Computed values

We ran r2SCAN on an ultrathin sheet of SiBiTe3 and found that its cell parameter a is 7.335 Å and its vertical distance between the top and bottom atoms is 3.975 Å.

When AlZn2CaSi [#119] is calculated with r2SCAN, the cell parameter a is 4.019 Å and the cell parameter along the c axis is 11.22 Å.